Simulation summary

CdZnTe2 (R3m, no. 160), external pressure of 2 GPa | bond-order (force field) | average volume per atom 29.3 Å³ per atom